Calculated properties

LDA run on polar Pca2₁ phase of HfO2 with 3.12 cat.% Te, at zero stress, single quasirandom Hf31TeO64 supercell without domain walls, tensor axes: 1 long axis, 3 along P (P = 0 in fluorite) (remark: not checked against measurements) finished: elastic constant C11 = 422 GPa, elastic constant C22 = 410 GPa, elastic constant C33 = 395 GPa, elastic constant C23 = 139 GPa, elastic constant C13 = 135 GPa, elastic constant C12 = 172 GPa
HSE06 on r2SCAN geometries run on amorphous 4:1:1 indium-gallium-zinc oxide, In atom (neighbours O at 2.14, 2.14, 2.16, 2.22 and 2.25 Å; nearest metal In at 3.16 Å; 7.15 Å from the defect) at an O vacancy holding one H (charge 0; as H on metal; the missing O was bonded to 3 In and 1 Zn; nearest metals Zn at 1.6 Å, In at 2.1 Å, In at 2.2 Å, In at 3.6 Å and In at 3.6 Å) (remark: a learned potential made the glass; this form is never the stable one in HSE06) finished: net s spin on the atom (in its PAW sphere) = 0.001 electrons, net p spin on the atom (in its PAW sphere) = 0.001 electrons, net d spin on the atom (in its PAW sphere) = 0.000 electrons
HSE06 run on Cu2O in Pn-3m, #224, Be_{Cu} center (remark: spin-orbit coupling matters here, and is left out; this method missed its lab check) finished: transition level above valence band (+1/0) = 1.66 eV, transition level below conduction band (+1/0) = 0.38 eV, transition level above valence band (0/-1) = 1.90 eV, transition level below conduction band (0/-1) = 0.13 eV
HSE06 run on InGaZnO4 in P2/m, Re on Ga's site, Ga and Zn ordered in rows, charge +3, spin 1/2, about Cs symmetry, nucleus: O with 1 Re at 1.81 Å and 2 Zn at 2.11 to 2.12 Å, 1.81 Å from the atom with the most spin finished: principal ¹⁷O hyperfine value (smallest in size) = 11.1 MHz, principal ¹⁷O hyperfine value (middle in size) = 12.7 MHz, principal ¹⁷O hyperfine value (largest in size) = -53.8 MHz, core-polarization part of the isotropic ¹⁷O hyperfine coupling = 15.3 MHz